DFT results

With GGA-PBEsol, we obtain for In2SnTe2S3 (P1) (remark: doubtful: the cell and its end members may not have kept one structure) an energy of mixing from In2SnS5 and In2SnTe5 in the P1 structure of 26.01 meV/atom.